Computed values

CCSD(T)//ωB97X-D3(BJ) gives the reaction NbCl5(PH3)(g) + e⁻ → NbCl5⁻(g) + PH3(g) (remark: not checked against measurements) a thermochemical onset at 0 K of -2.64 eV. HSE06-D3(BJ)//r²SCAN+rVV10 with a ωB97M-V cluster correction gives the etch step (*O)SiCl3 + HCl(g) → *OH + SiCl4(g) (HCl breaking the last Si-O back bond; once the site has reacted with 2 HCl) on OH-terminated SiO2(101) (α-cristobalite, single silanols, 4.9 OH nm⁻²) (supercell cross-section 1.63 nm²) (remark: r2SCAN+rVV10 missed its lab check on barriers) a reaction barrier measured from the adsorbed initial state of 1.99 eV, a transition state energy E_TS referenced to the free reactants of 1.50 eV and a backward activation energy E_a,b (adsorbed products as reference) of 1.36 eV. DFT-r2SCAN gives an O atom (bonded to 3 Ga and 1 Zn at 1.87 to 2.23 Å) in gallium zinc oxide (amorphous, 1 Ga per 2 Zn) (quenched structure 6, no defects) (remark: such values missed their lab check; a learned potential made the glass) a ¹⁷O C_Q of 3.59 MHz and an asymmetry parameter η of the electric field gradient tensor of 0.68. RPBE at r²SCAN's lattice gives C on O's site next to Y on Al's site in α-Al2O3 (R-3c) (charge +3, C1 symmetry, local vibrational mode: the highest of 2, mainly a stretch of O-C) (remark: its lab check passed, but had no case like this) a harmonic wavenumber ν̃ of 1092 1/cm. LAK with a full core hole on r²SCAN geometries gives an O atom (of a hydroxyl; neighbours Zn at 2.01 Å (which has 4 O), Zn at 2.01 Å (4 O), Zn at 2.04 Å (4 O); H at 0.977 Å; 0.98 Å from the defect) at interstitial H (charge +1; as a hydroxyl; nearest metals Zn at 2.4 Å, Zn at 2.5 Å, Zn at 2.6 Å, Zn at 2.6 Å and Ga at 2.8 Å) in gallium zinc oxide (amorphous, 1 Ga per 5 Zn) (broadening width 1 eV, energies corrected to reproduce the experimental peak in ZnO) (remark: not checked against measurements; a learned potential made the glass) a σ_peak (O K-edge absorption, 1st of 2 peaks) of 1.09 Mb and an O K-edge XAS intensity at the top of peak 2 of 2 (as a cross section) of 1.60 Mb. PBEsol on HSE06 geometries gives Be on Al's site next to interstitial H in wurtzite AlN (P63mc) (charge -1, spin 1/2, about Cs symmetry, nucleus: Al with 4 N at 1.87 to 1.91 Å, 3.86 Å from the atom with the most spin, mean of 2 alike) (remark: this charge is never the stable one; the isotropic part lacks core polarization) a ²⁷Al isotropic hyperfine coupling constant of 50.4 MHz and a ²⁷Al dipolar hyperfine coupling b (A_∥ = a_iso + 2b) of 3.71 MHz. harmonic transition-state theory on optB88-vdW//rev-vdW-DF2 gives the elementary step Si2H6_ad → 2 SiH3_ad on Ru(0001) with a Cl precoverage of 5.9 × 10¹⁴ atoms/cm² (cell cross-section 1.02 nm^2) (remark: the same calculation in rev-vdW-DF2 missed its lab check on clean surfaces' barriers; the barrier may be too low, as DFT didn't follow the whole path) a log10 of the reverse rate constant in s⁻¹ at 300 °C, per site at unit coverages of 1.0 and a log10 of the reactive uptake coefficient at 300 °C, excluding site blocking by the layer of 0.0. DFT-r2SCAN predicts that an O atom (bonded to 2 Ga and 1 Zn at 1.82 to 2.01 Å) in gallium zinc oxide (amorphous, 2 Ga per 1 Zn) (quenched structure 4, no defects) (remark: such values missed their lab check; a learned potential made the glass) has a ¹⁷O C_Q of 5.22 MHz and an asymmetry parameter η of the electric field gradient tensor of 0.74. rev-vdW-DF2//r²SCAN+rVV10 gives the reaction Y(PMe3)* + 3 F* → Y vacancy + YF3(PMe3)(g) at a top Y atom (originally bonded to 3 O and 3 F) on fluorinated (111)-oriented slab of bixbyite Y2O3 with 3.1 × 10¹⁴ fluorine atoms per cm² (1.94 nm^2 surface supercell) (remark: not checked against measurements; a state may be metastable) an energy change on desorption of the etch product of 7.32 eV. r²SCAN+rVV10 predicts that a surface O atom (bonded to H and Ga, and to In of the adsorbate; donating an H bond to O; level with the adsorbate-free surface's top heavy atom; one of 2 alike) beside the adsorbed product of the step O-H* + InMe3 → O-InMe2* + CH4 on GaN(0001), with OH on three in four of the top Ga atoms and H2O on the rest (coverage 0.95 per nm²) (remark: the slab has an unscreened polarization field; the surface is metastable, as it has a lower form; the product may have lower forms) has an interatomic distance between bonded O and H atoms of 0.99 Å, an interatomic distance between bonded O and Ga atoms of 1.88 Å, a d(O–In_ads) of 2.19 Å and a d(H···O) of the donated H-bond of 1.78 Å. DFT-r2SCAN gives an O atom (bonded to 1 In, 1 Ga and 1 Zn; 3.15 Å from the defect) at interstitial H (charge -1; as H on metal; nearest metals Zn at 1.7 Å, Ga at 1.9 Å, Ga at 2.8 Å, In at 2.8 Å and Zn at 2.9 Å) in amorphous In-Ga-Zn oxide (In:Ga:Zn = 1:3:6) (remark: not checked against measurements; a learned potential made the glass; usually not the lowest form at this charge; without the cell's charged background, about 0.2 eV higher per unit of positive charge; with the core hole its sign may differ) an O 1s BE shift (initial state only) vs. mean O BE of the defect-free film of -0.34 eV and an O 1s binding energy shift in the initial-state approximation, relative to the same atom without the defect of 0.01 eV. rev-vdW-DF2 gives Co(iPr-dad)2 adsorbed on Co/Si-terminated CoSi2(110) (iPr-dad: 1,4-diisopropyl-1,4-diazabutadiene) (remark: this method missed its lab check on binding energies) a Gibbs free energy change on adsorption (harmonic) at 200 °C and 10 Pa of 0.03 eV, a Gibbs free energy change on adsorption (harmonic) at 300 °C and 10 Pa of 0.37 eV and a Gibbs free energy change on adsorption (harmonic) at 400 °C and 10 Pa of 0.70 eV. r²SCAN+rVV10 gives a substrate-free Hf0.5Zr0.5O2 film 6 cation layers thick, cut parallel to the (001) plane of the monoclinic P21/c crystal (Hf and Zr in alternate planes, 2×1 cell, bare, doped with 1 Si for Hf per 53 Å² cell, dopants in the middle layers) (remark: not checked against measurements) a dopant-induced mean bond-vector change of cation layer 1 (layers counted from the face with the higher vacuum level prior to doping) of 0.23 Å, a dopant-induced mean bond-vector change of cation layer 2 (layers counted from the face with the higher vacuum level prior to doping) of 0.40 Å, a dopant-induced mean bond-vector change of cation layer 3 (layers counted from the face with the higher vacuum level prior to doping) of 0.46 Å, a dopant-induced mean bond-vector change of cation layer 4 (layers counted from the face with the higher vacuum level prior to doping) of 0.19 Å, a dopant-induced mean bond-vector change of cation layer 5 (layers counted from the face with the higher vacuum level prior to doping) of 0.10 Å and a dopant-induced mean bond-vector change of cation layer 6 (layers counted from the face with the higher vacuum level prior to doping) of 0.07 Å. DD-PBE0 gives Cl on O's site in amorphous In-Ga oxide (In:Ga = 1:2) (mean over sites) (remark: a learned potential made the glass; not checked against measurements) a Fermi level, counted upwards from the conduction band minimum, at which the ion takes two electrons and parts into a neutral O vacancy and a distant ion (charge +1) of 0.06 eV. optB88-vdW//rev-vdW-DF2 gives H elimination from adsorbed SiH3Cl to adsorbed SiH2Cl on Si-terminated IrSi(011) (lattice axes b < a < c) carrying 7.6 preadsorbed Si/nm² (cell cross-section 1.57 nm^2) (remark: the same calculation in rev-vdW-DF2 missed its lab check on clean surfaces' barriers) a transition-state energy relative to the adsorbed reactant of 0.27 eV, a reverse reaction barrier with respect to separately adsorbed products of 1.21 eV, an E_a,app (from the gas-phase reactant) of -0.18 eV and a transition-state destabilisation relative to the clean surface, both energies referenced to the gas (positive = less stable) of 0.20 eV. PBEsol on HSE06 geometries gives a defect pair of H in an interstitial position and vanadium substituting for Si in 4H-CSi (4H polytype, charge +1, spin 1/2, on the quasi-cubic site of Si, about C1 symmetry, nucleus: V with 1 H at 1.85 Å, 4 C at 1.89 to 2.19 Å and 3 Si at 2.55 to 2.62 Å, part of the defect and with the most spin) a local spin population from Voronoi analysis of 0.803 electrons. r²SCAN+rVV10 gives monoclinic P21/c ZrO2 with 3.12% cation-site Zn doping and 1.56% of O sites vacant for charge compensation (epitaxially strained to the (001) plane of the polar phase at +2% biaxial strain, in its own lowest-energy orientation, single Zr31ZnO63 SQS) an average Bader charge of Zn of 1.37 e, an average Bader charge of Zr of 2.68 e and an average Bader charge of O of -1.34 e. G0W0@ωB97X-D3(BJ)//ωB97X-D3(BJ) gives gaseous BCl3(AsH3) (name: (arsine)trichloroboron) a binding energy of the occupied level numbered 7 from the HOMO, degenerate sets counted once of 15.3 eV and a binding energy of the occupied level numbered 8 from the HOMO, degenerate sets counted once of 17.1 eV. r²SCAN+rVV10//rev-vdW-DF2 gives the reaction AlH(CH3)2* → Al(CH3)2* + H* on Al-terminated RuAl(100) precovered with 1.9 dmbd per nm² (1.61 nm² cell, dmbd: 2,3-dimethylbutadiene) (remark: this method puts whole depositions too far uphill; the program warned about an electronic state) a reaction energy relative to isolated adsorbed species, without coadsorbate interactions of 0.16 eV. r²SCAN+rVV10 predicts that the reaction Ge-Se + HCl → Ge-Cl + H-Se of one molecule with one Ge-Se bond in GeSe2 in non-crystalline form (attack at the Ge of one GeSe4 unit, 2.35 Å bond taken as typical, leaving Se shared by 2 Ge with a bridging angle of 107°) (remark: not checked against measurements; a learned potential made the glass) has an E(pre-reaction complex) − E(empty glass) − E(free molecule) of 0.31 eV. r²SCAN with HSE06 band edges predicts that C substituting for F in cubic CaF2 (remark: the host's gap may be too narrow) has a charge-state transition level (2+/1+) referenced to the VBM of 3.78 eV, a charge-state transition level (2+/1+) under the CBM of 5.67 eV, a charge-state transition level (1−/2−) referenced to the VBM of 8.26 eV and a charge-state transition level (1−/2−) under the CBM of 1.19 eV. DFT-HSE06 predicts that Ag substituting for Si in zinc-blende GeSi (No. 216) (an ordered alloy, charge 0, spin 1/2, about Cs symmetry, nucleus: Ge with 3 Si at 2.35 to 2.40 Å and 1 Ag at 2.51 Å, 4.02 Å from the atom with the most spin) (remark: not the lowest state that a search found; not HSE06's ground state; may be spin-contaminated; sensitive to the k-mesh) has a local spin population from Voronoi analysis of -0.228 electrons, an integrated s spin density inside the atomic PAW sphere of -0.017 electrons, a local p-channel spin population (PAW-sphere projection) of -0.129 electrons and a N_d↑ − N_d↓ in the atom's PAW sphere of 0.004 electrons. ωB97M-V/SMD//B3LYP-D4 with no outer waters gives aqueous [In(C5H8NO2)(H2O)4]²⁺ (octahedral, singlet, ligand bound by 1 amine N and 1 carboxyl O; ligand, in any protonation state: L-prolinate) an IAO charge on In of 1.66 e, an intrinsic atomic orbital charge on the L-prolinate ligand of -0.42 e, a mean IAO partial charge on the H₂O ligands of 0.19 e and an IAO partial charge of the most positively charged hydrogen atom of 0.447 e. DFT-r2SCAN predicts that an O atom (bonded to 3 In; 3.59 Å from the defect) at two interstitial H from a split H2 (charge 0; as one H on metal and a hydroxyl; the metals nearest to either H are In at 1.7 Å, Zn at 2.5 Å, Ga at 2.6 Å, In at 2.6 Å and Ga at 3.0 Å) in amorphous phase of In-Ga-Zn-O with 2:1:1 cation stoichiometry (remark: such values missed their lab check; a learned potential made the glass; the structure isn't a minimum in HSE06) has a ¹⁷O C_Q of 4.68 MHz and an asymmetry parameter η of the electric field gradient tensor of 0.19. DFT-r2SCAN gives an O atom (bonded to 3 Ga at 1.86 to 1.94 Å) in am-Ga2O3 (quenched structure 8, no defects) (remark: such values missed their lab check; a learned potential made the glass) a ¹⁷O C_Q of 6.72 MHz and an asymmetry parameter η of the electric field gradient tensor of 0.15. binary-encounter-Bethe (BEB) theory on G0W0 levels//ωB97X-D3(BJ) gives gaseous ZnMe(OSiMe3) (name: methyl(trimethylsiloxo)zinc) (remark: not checked against measurements) a total electron ionization cross section at 70 eV of 20.5 Å², a total electron ionization cross section at 100 eV of 20.2 Å², a total electron ionization cross section at 200 eV of 16.5 Å², a total electron ionization cross section at 500 eV of 10.1 Å² and a total electron ionization cross section at 1000 eV of 6.24 Å². optB88-vdW on rev-vdW-DF2 geometries predicts that an ordered monolayer of the carboxylic acid C7H6O2 (R-COOH → RCOO* + ½ H2, R = phenyl) on bare Ti(0001) (remark: this kind of calculation missed its lab check; r2SCAN+rVV10's magnetism here may be an artefact; at one density or more, a carboxylate has bent over, and binds through its carbon too; at one density or more, without spin, though the layer may be magnetic) has a coverage Γ of lowest E per molecule (tested at 3.37, 3.85 and 4.49) of 4.49 molecules/nm². ωB97M-V/SMD//B3LYP-D4 gives the aqueous-phase TS2 for Si-N bond dissociation of the silicon nitride cluster Si(NH2)3-N(SiH3)2 by HF2⁻ accompanied by NH4⁺ (3 further explicit waters, etchant at 1 mol/L, its parts already together, associative path; at this point: H transfer) a Si–N(leaving group) Wiberg bond index of 0.70, an intrinsic atomic orbital partial charge on the central silicon atom of 1.76 e and an IAO charge on the leaving N of -1.33 e. ωB97M-V without VV10//ωB97X-D3(BJ) gives gaseous YCl2(NiPr2) (name: dichloro(diisopropylamido)yttrium) a total dipole moment of 4.30 D. PBE0-D3(BJ) on r²SCAN+rVV10 geometries gives the reaction Nb-O + NH3 → Nb-NH2 + H-O of one molecule with one Nb-O bond in Nb2O5 in non-crystalline form (attack at the Nb of one NbO5 unit, 1.86 Å bond picked for low final-state energy, leaving O shared by 2 Nb with a bridging angle of 110°) (remark: a learned potential made the glass) a calculated HOMO–LUMO gap at Γ of the initial molecule-free cell of 4.88 eV and a calculated E_g(Γ) of the cell in the reactant complex of 4.82 eV. r²SCAN on r²SCAN+rVV10 geometries predicts that an F atom (in a molecule with no bond to the surface; bonded to Cl) of intact adsorbed ClF3 on amorphous InGaZnO4 with 6.9 OH per nm² (coverage 0.86 per nm²) (remark: one small patch, and a learned potential made the glass; the surface is metastable, as it has a lower form; at best metastable, as a reacted form is lower) has an initial-state Bader charge of F (no core hole) of -0.57 e. DFT-r2SCAN predicts that W substituting for Al at the coincidence interface of RuAl(110) with Ta-terminated WC-type TaN(0001) (lowest-energy site, one solute atom per 1.51 nm², 6:10 surface unit cell match, twist angle 24.7°, TaN strain 1.6% and -0.5%) (remark: an idealized interface, with no sites tried inside the TaN) has a nearest Ru neighbor distance of the W solute of 2.57 Å, a nearest Al neighbor distance of the W solute of 2.91 Å, a Bader charge of the W solute of 0.85 e and a Voronoi polyhedral volume of the W solute atom of 13.7 Å^3.